PET-OMat-S (machine-learned potential) gives chalcopyrite InLiTe₂ a volume of 34.1 Å³ per atom.